DFT results

We ran r2SCAN with spin–orbit coupling on K5CuP2 (space group R-3m, No. 166) and found that its r2SCAN band gap with spin-orbit coupling is 1.48 eV.

We ran r2SCAN with spin–orbit coupling on Fr2KYAt6 (space group Fm-3m, No. 225) and found that its r2SCAN band gap with spin-orbit coupling is 2.66 eV.

We ran r2SCAN with spin–orbit coupling on Rb2TaSeCl5 (space group I4mm, No. 107) and found that its r2SCAN band gap with spin-orbit coupling is 2.01 eV.

We ran r2SCAN with spin–orbit coupling on Ba2CuAsO (space group P21/m) and found that its r2SCAN band gap with spin-orbit coupling is 0.71 eV.

We ran r2SCAN with spin–orbit coupling on SrYCuSe3 (space group Cmcm, No. 63) and found that its r2SCAN band gap with spin-orbit coupling is 1.31 eV.

When Cs3Sr2CaCl9 (space group P-3m1, No. 164) is calculated with r2SCAN with spin–orbit coupling, the r2SCAN band gap with spin-orbit coupling is 5.93 eV.

We ran r2SCAN with spin–orbit coupling on C14H11N3S2 (space group P-1, No. 2) and found that its r2SCAN band gap with spin-orbit coupling is 1.18 eV.

We ran r2SCAN with spin–orbit coupling on Tl2CaCeSe4 (space group P2/m, No. 10) and found that its r2SCAN band gap with spin-orbit coupling is 0.18 eV.

When Sr5P3H (space group P63/mcm) is calculated with r2SCAN with spin–orbit coupling, the r2SCAN band gap with spin-orbit coupling is 1.19 eV.

When Sr3WO6 (tristrontium tungstate) (space group C2/m, No. 12) is calculated with r2SCAN with spin–orbit coupling, the r2SCAN band gap with spin-orbit coupling is 3.36 eV.

We ran r2SCAN with spin–orbit coupling on C14H13NO5 (space group P-1) and found that its r2SCAN band gap with spin-orbit coupling is 2.56 eV.

When Sr3Ca2Bi4 (space group P2_1/c, No. 14) is calculated with r2SCAN with spin–orbit coupling, the r2SCAN band gap with spin-orbit coupling is 0.09 eV.

When C18H18N8Pd (space group P-1) is calculated with r2SCAN with spin–orbit coupling, the r2SCAN band gap with spin-orbit coupling is 2.44 eV.

When KMg4Sb3 (space group P4/mmm, No. 123) is calculated with r2SCAN with spin–orbit coupling, the r2SCAN band gap with spin-orbit coupling is 0.94 eV.

We ran r2SCAN with spin–orbit coupling on C3H3F3N4 (space group P2_1/c, No. 14) and found that its r2SCAN band gap with spin-orbit coupling is 4.41 eV.

When FrRb3Na2Bi2 (space group P3m1, No. 156) is calculated with r2SCAN with spin–orbit coupling, the r2SCAN band gap with spin-orbit coupling is 0.00 eV.